Computed values

crystal & system & theory & remark & net Bader charge on the Zr atom [e] & summed ligand Bader charge [e] & displacement of the Zr atom toward the vacuum [Å] & minimum Zr-surface bond length [Å] & number of remaining Zr–surface bonds \\
\hline
β-ZrF₄(100) with one additional formula unit of ZrF₄ & added Zr atom (originally bonded to 6 F) carrying 3 acac (the surface has 3 F fewer), surface area of 1.54 nm² per cell & r²SCAN+rVV10 & a state may be metastable; crowded by its periodic images & 2.81 & -1.78 & 0.43 & 2.14 & 3 \\